DFT results

crystal, system, theory, remark, result
*CHC → *C2 + *H on Ru(0001) predosed with fluorine to 11.8 atoms nm⁻², 1.02 nm² cell, rev-vdW-DF2, "not checked against measurements; the layer rearranges into a higher form than its reference, and a lower one may exist", reaction energy (each species adsorbed separately) 1.53 eV
CH3NHCH2(ads) → CH3NHCH(ads) + H(ads) on the Rh(111) surface, -, optB88-vdW//rev-vdW-DF2, not checked against measurements, reaction energy (each species adsorbed separately) -0.04 eV
a-HfO2 slab with 6.7 surface OH per nm², "reaction MoO2Cl2 → MoO2Cl* + Cl* at a full inhibitor layer of butylphosphonic acid (bound by BuPO3H2 + OH* → PC4H10O3* + H2O; 3.3 per nm²), 1.19 nm² cell", r2SCAN+rVV10, not checked against measurements; one patch of a glass that a learned potential made, reaction energy (from the separated reactants to the adsorbed products) -0.85 eV
Al–amidinate bond cleavage on Al/Co-terminated CoAl(110) (Al(iPr-amd)Cl2* → AlCl2* + iPr-amd*), "iPr-amd: N,N'-diisopropylacetamidinate", r2SCAN+rVV10//rev-vdW-DF2, this method puts whole depositions too far uphill; the program warned about an electronic state; the slab's lower magnetic state isn't used, reaction energy (each species adsorbed separately) -0.11 eV
dissociation of adsorbed SiBr2I2 into SiBrI2* and Br* on Si-terminated TaSi2(10-12), -, r2SCAN+rVV10//rev-vdW-DF2, not checked against measurements, reaction energy (each species adsorbed separately) -1.55 eV
the reaction Al(CH3)2Cl* → Al(CH3)Cl* + CH3* on Al/Ni-terminated NiAl(110), -, RPBE//rev-vdW-DF2, this method puts whole depositions too far uphill, reaction energy (each species adsorbed separately) 0.16 eV
the reaction CH3C(CH)OH* → CH2C(CH)OH* + H* on Ni(111), -, RPBE//rev-vdW-DF2, not checked against measurements, reaction energy (each species adsorbed separately) 0.23 eV
Al(CH3)3F(ads) + TiF3(ads) → Al(CH3)2F(ads) + Ti(CH3)F3(ads) on Al-terminated γ-TiAl(110), -, rev-vdW-DF2, this method puts whole depositions too far uphill, reaction energy (each species adsorbed separately) -1.04 eV